Computed values

bare Ru(0001), reaction [C2H5S]* + HfCp(NMe2)3 → NMe2* + [C2H5S]Hf(C5H5)(NMe2)2 (HfCp(NMe2)3 = (cyclopentadienyl)tris(dimethylamido)hafnium) at a full inhibitor layer of ethanethiol (bound by EtSH → C2H5S* + ½ H2; 6.3 per nm²), 1.57 nm² cell, gas at 10 Pa / transition-state theory on optB88-vdW//r2SCAN+rVV10 (remark: not checked against measurements; a structure isn't fully relaxed; an inhibitor lifts off the surface, over an unknown barrier; from a constrained structure, not a true saddle; with estimated vibrations) / log10(k/s⁻¹) from the adsorbed state at 250 °C -39.9